P substituting for Si (site 1 of 3) in SnGe6Si3 in Cm (1 in 9) was studied in DFT-PBEsol, where its calculated E_gap (HOMO-LUMO) equals 0.000 eV.